Calculated properties

According to DFT (PBEsol), Ga₄BP₅ [I4̄m2, No. 119] has an effective mass of electrons of 0.32 m_0.
According to AM05+U, CdZn₃S₂Te₂ [Pm, No. 6] has an effective mass of electrons of 0.14 m_0.